First-principles data

CaMg2F6 (space group P-31m, trigonal) | DFT-r2SCAN | crystallographic density Dx: 3.00 g/cm^3 | E_compound − E_competing phases: 25 meV per atom | E_coh: 5.14 eV/atom
PbTe2 (space group I4/mcm, tetragonal) | DFT-PBEsol | crystallographic density Dx: 7.97 g/cm^3 | E_compound − E_competing phases: 55 meV per atom | Fermi-level density of states: 0.14 per eV per atom
AsS (space group Pbcn) | r2SCAN+rVV10 | crystallographic density Dx: 3.98 g/cm^3 | E_compound − E_competing phases: 24 meV per atom | E_coh: 3.21 eV/atom; vs experimental value: AsS (realgar, P21/c): density 3.48 g/cm³ (specific gravity)
double perovskite Ca2ZnWO6 | DFT-r2SCAN | crystallographic density Dx: 6.07 g/cm^3 | E_compound − E_competing phases: 16 meV per atom | E_coh: 5.77 eV/atom
Cs4Cu3F10 (space group C2/m, monoclinic) | r2SCAN+U+rVV10 | crystallographic density Dx: 5.04 g/cm^3 | E_compound − E_competing phases: 2 meV per atom
TbSb3S6 (space group P21/m, monoclinic) | r2SCAN+rVV10 | crystallographic density Dx: 4.87 g/cm^3 | E_compound − E_competing phases: 3 meV per atom
CoAl31 (space group Pm-3m, cubic) | DFT-r2SCAN | crystallographic density Dx: 2.96 g/cm^3 | E_compound − E_competing phases: 34 meV per atom | Fermi-level density of states: 0.34 per eV per atom
Ba4PtTi3O12 (space group P3m1, trigonal) | DFT-r2SCAN | crystallographic density Dx: 6.72 g/cm^3 | E_compound − E_competing phases: 3 meV per atom | E_coh: 6.09 eV/atom
AgHg2InS4 (space group I-4, tetragonal) | r2SCAN+rVV10 | crystallographic density Dx: 6.27 g/cm^3 | E_compound − E_competing phases: 25 meV per atom | E_coh: 2.82 eV/atom
CrCo5 (space group Amm2, orthorhombic) | DFT-r2SCAN | crystallographic density Dx: 8.84 g/cm^3 | E_compound − E_competing phases: 166 meV per atom | E_coh: 4.35 eV/atom | Fermi-level density of states: 0.86 per eV per atom
HgZn3Te4 (space group I-42m, tetragonal) | r2SCAN+rVV10 | crystallographic density Dx: 6.36 g/cm^3 | E_compound − E_competing phases: 5 meV per atom | E_coh: 2.41 eV/atom
K2HfF6 (space group Fm-3m) | DFT-r2SCAN | crystallographic density Dx: 4.00 g/cm^3 | E_compound − E_competing phases: 92 meV per atom | E_coh: 5.10 eV/atom; vs experimental value: K2HfF6 (C2/c): density 4.76 g/cm³
AgSi15C16 (space group Cm) | DFT-r2SCAN | crystallographic density Dx: 3.52 g/cm^3 | E_compound − E_competing phases: 197 meV per atom | E_coh: 6.17 eV/atom
Y16Hf8ON23 (space group Immm), no spin | DFT-r2SCAN | crystallographic density Dx: 8.23 g/cm^3 | E_coh: 6.79 eV/atom | Fermi-level density of states: 0.192 per eV per atom
Sr4Sn3O10 (space group Pbca, orthorhombic) | DFT-r2SCAN | crystallographic density Dx: 6.08 g/cm^3 | E_compound − E_competing phases: 0 meV per atom | E_coh: 5.22 eV/atom
BaCaVO(PO4)2 (space group P21/c, monoclinic) | r2SCAN+U | crystallographic density Dx: 3.95 g/cm^3 | E_compound − E_competing phases: -8 meV per atom
CeAgP4O12 (space group P21/c, monoclinic) | r2SCAN+U | crystallographic density Dx: 3.87 g/cm^3 | E_compound − E_competing phases: -14 meV per atom
Ba2AsBr (space group R-3m) | DFT-r2SCAN | crystallographic density Dx: 4.57 g/cm^3 | E_compound − E_competing phases: -59 meV per atom | E_coh: 3.96 eV/atom
Ag2SiO3 (space group P212121, orthorhombic) | DFT-r2SCAN | crystallographic density Dx: 6.01 g/cm^3 | E_compound − E_competing phases: 13 meV per atom | E_coh: 4.73 eV/atom; vs experimental value: density 6070 kg/m³ (orthorhombic)
Y2FeC2 (space group C2/m) | r2SCAN+rVV10 | crystallographic density Dx: 5.40 g/cm^3 | E_compound − E_competing phases: 29 meV per atom | E_coh: 6.16 eV/atom | Fermi-level density of states: 0.48 per eV per atom
YAu4Zn6 (space group P-6m2, hexagonal) | DFT-r2SCAN | crystallographic density Dx: 10.93 g/cm^3 | E_compound − E_competing phases: 15 meV per atom | E_coh: 2.79 eV/atom | Fermi-level density of states: 0.37 per eV per atom
Th2NiRu (space group P21/m, monoclinic) | DFT-r2SCAN | crystallographic density Dx: 11.73 g/cm^3 | E_compound − E_competing phases: -35 meV per atom | E_coh: 6.19 eV/atom | Fermi-level density of states: 0.63 per eV per atom
K2ZrTe3 (space group P21/c) | r2SCAN+rVV10 | crystallographic density Dx: 4.29 g/cm^3 | E_compound − E_competing phases: 10 meV per atom | E_coh: 3.76 eV/atom
InAl2N3 (space group Cmc21, orthorhombic) | DFT (LDA) | crystallographic density Dx: 5.04 g/cm^3 | E_compound − E_competing phases: 5 meV per atom
Ca3P2 (space group C2/m, monoclinic) | r2SCAN+rVV10 | crystallographic density Dx: 2.25 g/cm^3 | E_compound − E_competing phases: -19 meV per atom | E_coh: 4.08 eV/atom; vs experimental value: Ca3P2 (phase not stated): density 2.51 g/cm³
Cd2Si2SbP3 (space group C2, monoclinic) | r2SCAN+rVV10 | crystallographic density Dx: 4.47 g/cm^3 | E_compound − E_competing phases: 55 meV per atom | E_coh: 3.38 eV/atom
GdSnSbO6 (space group P312, trigonal) | DFT-r2SCAN | crystallographic density Dx: 6.80 g/cm^3 | E_compound − E_competing phases: 18 meV per atom | E_coh: 5.31 eV/atom
Ag2W2O7 (space group P-1) | DFT-r2SCAN | crystallographic density Dx: 7.68 g/cm^3 | E_compound − E_competing phases: -7 meV per atom | E_coh: 5.52 eV/atom
Mg5Zr3 (space group P4/mmm, tetragonal) | DFT-r2SCAN | crystallographic density Dx: 3.62 g/cm^3 | E_compound − E_competing phases: 19 meV per atom | E_coh: 3.20 eV/atom | Fermi-level density of states: 0.48 per eV per atom
CePd2Si2 (space group I4/mmm, tetragonal) | DFT-r2SCAN | crystallographic density Dx: 7.66 g/cm^3 | E_compound − E_competing phases: -53 meV per atom | E_coh: 5.24 eV/atom | Fermi-level density of states: 0.63 per eV per atom
Ca3Ni2O7 (space group Cmc21, orthorhombic) | r2SCAN+U | crystallographic density Dx: 4.42 g/cm^3 | E_compound − E_competing phases: 76 meV per atom | Fermi-level density of states: 0.14 per eV per atom
LiRh (space group Pm-3m, cubic) | DFT-r2SCAN | crystallographic density Dx: 7.58 g/cm^3 | E_compound − E_competing phases: 244 meV per atom | E_coh: 3.44 eV/atom | Fermi-level density of states: 0.89 per eV per atom